Task: estimate the r²SCAN result for an In atom (bonded to 5 O and 1 H; to 6 O without the defect; 2.03 Å from the defect) at interstitial H (charge -1; as H on metal; nearest metals In at 1.9 Å, In at 2.0 Å, Zn at 2.7 Å, In at 2.9 Å and In at 3.5 Å) in amorphous indium-zinc oxide (5:1 In:Zn) (remark: such values missed their lab check, which had only other elements; a learned potential made the glass; usually not the lowest form at this charge; includes a lasting rearrangement of the glass).
Answer: indium-115 quadrupolar coupling C_Q -99 MHz and EFG asymmetry parameter η 0.82

Task: estimate the HSE result for O-deficient, C-doped tetragonal ZrO2 (P42/nmc) with 1.56% C on anion sites and 1.56% compensating vacancies on O sites (no applied stress or strain, modeled with a Zr32CO62 cell) (remark: not checked against measurements).
Answer: shortest lattice parameter of the pseudocubic cell 5.085 Å, intermediate pseudo-cubic cell parameter 5.085 Å and longest edge of the pseudocubic cell 5.178 Å

Task: estimate the HSE result for C on O's site in bixbyite In2O3 in Ia-3 (charge +3, spin 1/2, about C1 symmetry, nucleus: In with 5 O at 2.09 to 2.18 Å, 4.19 Å from the atom with the most spin) (remark: this charge is never the stable one).
Answer: indium-115 quadrupole coupling constant eQV_zz/h 322 MHz, EFG asymmetry parameter η 0.17, N↑ − N↓ in the atom's Voronoi cell 0.017 electrons, s-projected spin magnetization within the atom's PAW sphere 0.002 electrons, p-projected spin magnetization within the atom's PAW sphere 0.001 electrons and d-projected spin magnetization within the atom's PAW sphere 0.001 electrons

Task: estimate the HSE result for Cu on Ti's site in rutile TiO2 in P42/mnm (net spin 2 μB at charge -1 and 1 μB at charge -2) (remark: depends on the cell's size; such barriers missed their lab check, and real ones can be far lower).
Answer: Marcus electron-capture barrier, q = -1 0.85 eV

Task: estimate the r²SCAN result for an O atom (bonded to 3 Ga; 2.80 Å from the defect) at interstitial H (charge -1; as H on metal; nearest metals Ga at 1.5 Å, Ga at 2.7 Å, Ga at 2.9 Å, In at 3.2 Å and Ga at 3.3 Å) in amorphous indium-gallium oxide (1:5 In:Ga) (remark: not checked against measurements; a learned potential made the glass; usually not the lowest form at this charge; includes a lasting rearrangement of the glass; without the cell's charged background, about 0.2 eV higher per unit of positive charge; with the core hole its sign may differ).
Answer: ΔE_B(O 1s, initial state) with respect to the pristine-film O average 0.86 eV and initial-state chemical shift of the O 1s XPS binding energy from the same atom's defect-free value 0.55 eV

Q: What does HSE06 ΔSCF on r²SCAN+rVV10 geometries give for a C atom (bonded to H and 2 C, and to Mg of the surface) of intact adsorbed hexafluoroacetylacetone (enol) on bare, unpassivated (100) MgO (adsorbate coverage of 0.71 per nm²) (remark: its lab check passed, but had no case like this; at best metastable, as a reacted form is lower; a bond of the surface opens)?
A: The C 1s core ionization energy (relative to the vacuum level of the surface with no adsorbate, calibrated using one experimental peak) is 288.57 eV.

Q: What does GGA-PBEsol give for Ho-doped m-HfO2 (P21/c), 6.25 cat% Ho, with 1.56% compensating O vacancies (fully relaxed, single Hf30Ho2O63 SQS) (remark: not checked against measurements)?
A: The ΔE vs. Pca2_1 is -50.9 meV per formula unit.

Q: What does PBEsol on HSE06 geometries give for a Ga vacancy (charge -3; 6.1 Å into the GaN from the interface at the Ga face (0001) of GaN; nearest its centre are N at 2.1 Å, N at 2.1 Å and N at 2.1 Å) in a stack of GaN(0001) with an overlayer of Al2O3 (remark: atoms' shifts narrowly missed their lab check; one small model of the interface; the glass has partly ordered)?
A: The mean initial-state N 1s core-electron binding energy shift (ΔCEBE) induced by the defect on 3 atoms lying 2.1 Å from its centre is -2.29 eV, the defect-induced N 1s core-level binding-energy shift without final-state effects, for an individual atom 2.5 Å from the defect centre is -1.65 eV, the defect-induced Ga 2p core-level binding energy shift (initial-state approximation, mean of 6 atoms at 3.1 Å from the defect centre, lower-valued of 2 groups there) is -1.23 eV, the defect-induced initial-state Ga 2p binding-energy shift averaged over 2 atoms 3.1 Å from the defect center (higher-valued of 2 site types at that distance) is -0.93 eV, the defect-induced Ga 2p core-level binding energy shift (initial-state approximation, mean of 3 atoms at 3.2 Å from the defect centre, lower-valued of 2 groups there) is -1.23 eV and the initial-state Ga 2p BE shift due to the defect for the atom with the higher of 2 distinct values 3.2 Å from its center is -0.97 eV.

Task: estimate the r²SCAN+rVV10 result for the band of the Si-O stretch of OH bonded to Si (mixed with the bend of OH bonded to Si; motion of the slab's own bonds; 8 modes per cell) at the reacting site before the step O-H* + HfI4 → O-HfI3* + HI on (101)-oriented alpha-cristobalite SiO2 with 4.9 Q3 Si-OH surface sites per nm² (cell area 1.6 nm²) (remark: such values missed their lab check in r2SCAN+rVV10).
Answer: harmonic frequency ω of the band's lowest-frequency mode 890 cm-1, ω_harm (highest mode of the band) 957 cm-1, ν̃_harm (E ⊥ surface) 926 cm-1 and harmonic vibrational wavenumber for polarisation in the surface plane 914 cm-1

Task: estimate the r²SCAN on HSE06 geometries result for B on Al's site next to S on N's site in wurtzite AlN in P63mc (charge 0, spin 1/2, about Cs symmetry, nucleus: Al with 4 N at 1.87 to 1.93 Å, 3.09 Å from the atom with the most spin, mean of 2 alike) (remark: this charge is never the stable one; the sign means little, as η is near 1).
Answer: ²⁷Al C_Q 1.61 MHz

Q: What does rev-vdW-DF2 give for Ni(tmeda)Cl2 adsorbed on Al/Ni-terminated NiAl(110) precovered with 11.0 H per nm² (1.64 nm² cell, tmeda: tetramethylethylenediamine) (remark: this method missed its lab check on clean surfaces)?
A: The E_ad (negative = bound) is -1.80 eV and the E_ads − E_ads(clean surface), positive if weaker is -0.19 eV.

Task: estimate the ωB97M-V//ωB97X-D3(BJ) result for the gas-phase protolysis TaH3Cp2 + CH3CH2OH → TaH2(CH3CH2O)Cp2 + H2 (remark: this method missed its lab check on activation energies).
Answer: Δ‡H at 298 K (singlet PES, referenced to separated reactants) 123.5 kJ mol⁻¹

Task: estimate the rev-vdW-DF2 result for the reaction Mo(N(CH3)2)4* → Mo(N(CH3)2)3* + N(CH3)2* on Mo(110) precovered with 11.4 Si per nm² (1.75 nm² cell) (remark: this method missed its lab check on clean surfaces' barriers; includes a transfer of charge that depends on the cell, and is probably overstated; the surface itself rearranges; DFT didn't follow the whole path).
Answer: E_a from the adsorbed reactant 0.30 eV

Q: What does r²SCAN+rVV10//rev-vdW-DF2 give for the reaction Ir(C2H4)2(acac)* → Ir(C2H4)(acac)* + C2H4* on Ir(211) precovered with 4.4 Al per nm² (1.82 nm² cell, acac: acetylacetonate) (remark: the same calculation in rev-vdW-DF2 missed its lab check on clean surfaces' barriers; an adsorbed state may be short-lived; DFT didn't follow the whole path)?
A: The E_a from the adsorbed reactant is 0.70 eV.

Q: What does HSE give for Mn_Al in Al3YN4 in #8 (alloy with ordered site occupancy, 2a crystallographic site with 4 adjacent nitrogen atoms, 1.95 Å away on average) (remark: this method missed its lab check on levels)?
A: The zero-phonon line energy E_ZPL for capture of an electron by the defect with charge 0 is 2.00 eV, the d_FC (electron capture, initial charge state 0) is 0.84 eV, the average phonon energy for electron capture in charge state 0 is 80 meV, the lower-bound Huang-Rhys factor for capture of an electron by the defect with charge 0 is 10.5, the classical electron capture barrier ΔE_b (initial charge 0) is 0.40 eV and the photoluminescence peak energy for radiative recombination of a conduction-band electron with the defect in charge state 0 is 1.16 eV.

Task: estimate the r²SCAN on HSE06 geometries result for a Sr_Hf-Li_i pair in monoclinic hafnium oxide (charge 0, spin 1/2, about C1 symmetry, nucleus: Li with 4 O at 1.83 to 2.01 Å and 3 Hf at 2.57 to 2.76 Å, part of the defect, 2.79 Å from the atom with the most spin) (remark: this charge is never the stable one).
Answer: ⁷Li Fermi contact coupling A_iso -1.72 MHz, anisotropic ⁷Li hyperfine constant b (A∥ = a + 2b) 1.58 MHz, e²qQ/h for ⁷Li -0.25 MHz and N↑ − N↓ in the atom's Voronoi cell -0.004 electrons

Task: estimate the PBE0-D3(BJ)//ωB97X-D3(BJ) result for the gas-phase dissociative electron attachment e⁻ + Nb(SiMe3)Cl4 → Nb(SiMe3)Cl3 + Cl⁻ (remark: not checked against measurements).
Answer: 0 K thermochemical limit for the reaction -0.16 eV

Q: What does ωB97M-V/SMD//B3LYP-D4 with no outer waters give for aqueous [TiCl(OH)3(H2O)2]⁻ (distorted octahedral, doublet)?
A: The HOMO energy level (E_HOMO) is -7.220 eV, the lowest unoccupied molecular orbital (LUMO) energy (state may be diffuse) is 0.662 eV, the solvation energy from a continuum solvent model is -309.8 kJ mol⁻¹ and the dipole moment relative to the centre of mass is 6.07 D.

Q: What does r²SCAN give for Ru_i in Ta4N3 in #139 (vacancy-ordered rock-salt structure) (remark: not checked against measurements; the ideal crystal is unstable in this method)?
A: The dissolution energy of Ru, referenced to bulk Ru is 6.05 eV.

Q: What does r²SCAN give for polar o-HfO2 with 6.25% of the cations replaced by Y and 1.56% of the O sites left vacant as compensation (film orientation (111), biaxial strain +1%, one Hf30Y2O63 SQS, switching path: uniform, polar ↔ spacer layer swap) (remark: not checked against measurements)?
A: The energy difference between the reversed and initial states at fixed dopant positions is 12.7 meV per formula unit and the spontaneous polarization P_s (half the switched charge along c) is 44.2 μC cm⁻².

Task: estimate the B3LYP-D4/C-PCM result for the second transition state in the aqueous cleavage of the Si-C bond of SiF3-CH2Si(OH)3 (a cluster model of SiC or SiCO) by acid hydrolysis with H3O⁺ (3 further explicit waters, etchant at 1 mol/L, associative path; at this point: Si-C breaks and H transfer).
Answer: distance between the central Si and the leaving C 2.047 Å and imaginary frequency magnitude 1151 cm-1

Task: estimate the GGA-PBEsol result for As occupying Si sites at the coincidence-lattice interface of tetragonal MoSi2(110) against Ta-terminated TaN(0001) (WC structure) (0.71 nm² of interface per solute atom, surface cell ratio 4:9, relative rotation 0.1°, residual TaN strain 2.8% / 2.5%) (remark: not checked against measurements; an idealized interface, with no sites tried inside the TaN).
Answer: ΔE_seg for the lowest-energy segregation site, bulk MoSi2 substitutional reference (negative = attractive) -0.18 eV

Q: What does HSE06-D3(BJ)//r²SCAN+rVV10 give for the etch step (*Si)SiCl3 + Br(g) → *Si• + SiBrCl3(g) (Br• breaking the last Si-Si back bond; once the site has reacted with 2 Cl2) on Cl-terminated Si(100)-(2×1), one Cl per dimer atom (1.18 nm² surface cell) (remark: not checked against measurements; includes the strain of a crowded layer; without the halogen atom's spin-orbit coupling)?
A: The initial-state adsorption energy E_ads (negative values indicate binding) is -0.25 eV and the reaction energy from the separated reactants to the separated products is -3.57 eV.

Q: What does r²SCAN on PBEsol geometries give for Rh randomly substituted for Cu in Cu (copper) in #225 (concentration of 12.0 per 100 host sites)?
A: The approximate Cu share of the projected DOS at the Fermi level is 60 % and the approximate Rh share of the projected DOS at the Fermi level is 40 %.